ReRu2 in P6_3/mmc; GGA-PBEsol (remark: without LO-TO splitting); highest phonon wavenumber at q = 0 (without LO–TO splitting) 228 cm⁻¹
K2HSI in P2_1/m; HSE06; calculated smallest direct gap 4.613 eV
Ni3PdAg in C2/c; HSE06; cell volume per atom 13.9 Å^3/atom
Sn3SSe5 in P3m1; optB88-vdW; hole effective mass (harmonic mean over directions) 0.690 mₑ